[GGA-PBE] In₂AlGaN₄ (indium aluminum gallium nitride) (No. 156): hole mass (harmonic mean over directions) = 0.284 m_e
[GGA-PBE] TiGe₃O₈ (No. 12), -1% isotropic strain within the (010) plane: hole mass (harmonic mean over directions) = 1.405 m_e
[r²SCAN] thenardite (Na₂SO₄), +4.5% equibiaxial strain in (001), other strain components zero (remark: doubtful): hole mass (harmonic mean over directions) = 7.468 m_e
[GGA-PBEsol] Zn₄SnSiO₈ (No. 216), +1.2% shear deformation between [110] and [001] (remark: doubtful): hole mass (harmonic mean over directions) = 2.339 m_e
[rSCAN] Cd₇S₆Se (No. 160), -1.5% isotropic strain within the (0001) plane: hole mass (harmonic mean over directions) = 0.441 m_e
[GGA-PBE] Cd₂TeSe (No. 8): hole mass (harmonic mean over directions) = 0.150 m_e
[r2SCAN+SOC] MgPbSSe (No. 160), -2.4% isotropic strain within the (112̄0) plane: hole mass (harmonic mean over directions) = 0.279 m_e
[r²SCAN] Sc3InAlN5 (Cm), +3.6% biaxial strain in the (100) plane, other dimensions held: hole mass (harmonic mean over directions) = 0.587 m_e, mean in-plane stress, positive in tension = 15.71 GPa
[LDA] In₂Ga₂SSe₃ (No. 156): hole mass (harmonic mean over directions) = 0.138 m_e
[r²SCAN] CsRbPt₃S₄ (cesium rubidium platinum sulfide) (No. 63): hole mass (harmonic mean over directions) = 1.237 m_e, energy relative to the Fmm2 order = 0.289 meV/atom
[GGA-PBE] Ga₅AlN₆ (gallium aluminum nitride) (No. 8): hole mass (harmonic mean over directions) = 0.447 m_e, shear modulus (Hill average) = 106.5 GPa, Young's modulus (Hill average) = 265.9 GPa, Poisson's ratio (Hill average) = 0.248, Vickers hardness (empirical estimate) = 16.08 GPa
[GGA-PBEsol] ZnN₄H₈Br₂ (No. 12), -1% isotropic strain within the (001) plane: hole mass (harmonic mean over directions) = 1.739 m_e, energy relative to the unstrained cell = 0.502 meV/atom, mean in-plane stress, positive in tension = -0.565 GPa